Calculations on iPrOH adsorbed on bare Si(100), with buckled dimers (p(2×2)) (undissociated, 0.85 molecules/nm²) with rev-vdW-DF2//r2SCAN+rVV10 (remark: the same calculation in r2SCAN+rVV10 missed its lab check) yield a binding energy to the surface (negative if bound) of -1.24 eV.

With rev-vdW-DF2//r2SCAN+rVV10, we obtain for acetylacetone (enol) adsorbed on amorphous SiO2 with 4.1 Si-CH3 per nm² (undissociated, 0.69 molecules/nm²) (remark: not checked against measurements; one small patch, and a learned potential made the glass; at best metastable, as a reacted form is lower in r2SCAN+rVV10) a binding energy to the surface (negative if bound) of -0.55 eV.

Calculations on SiH<sub>4</sub>/a-HfO<sub>2</sub> (6.7 F nm⁻²) (undissociated, 0.84 molecules/nm²) with rev-vdW-DF2//r2SCAN+rVV10 (remark: not checked against measurements; one small patch, and a learned potential made the glass; the surface is metastable, as it has a lower form) yield a binding energy to the surface (negative if bound) of -0.39 eV.

Calculations on Ta(NtBu)(NEt2)3 adsorbed on Mo(110), with half a layer of O in threefold hollows (2×1) (undissociated, 0.55 molecules/nm²) with rev-vdW-DF2 (remark: not checked against measurements) yield a binding energy to the surface (negative if bound) of -1.69 eV.

With r2SCAN+rVV10, we obtain for Zr(NMe2)4 adsorbed on fluorinated α-Al2O3(0001), with 15.3 bridging F per nm² (undissociated, 0.73 molecules/nm²) (remark: not checked against measurements) a binding energy to the surface (negative if bound) of -0.59 eV.

Calculations on the BH<sub>2</sub>OC(CH<sub>3</sub>)(CHC(CH<sub>3</sub>)(O)) adsorbate on Ru(10-15) with optB88-vdW//rev-vdW-DF2 (remark: the same calculation in rev-vdW-DF2 missed its lab check) yield a ΔE<sub>ads</sub> (negative for stable adsorption) of -2.92 eV and a ΔE<sub>f</sub> [BH<sub>3</sub>(g)/H<sub>2</sub>O(g)/CH<sub>4</sub>(g)/H<sub>2</sub>(g) reference] of 0.55 eV.

Calculations on amorphous Si<sub>3</sub>N<sub>4</sub> with 4.3 NH<sub>2</sub> and 4.3 NH per nm², with adsorbed H<sub>2</sub> (undissociated, 0.86 molecules/nm²) with r2SCAN+rVV10 (remark: not checked against measurements; one small patch, and a learned potential made the glass; the surface is metastable, as it has a lower form) yield a binding energy to the surface (negative if bound) of -0.10 eV.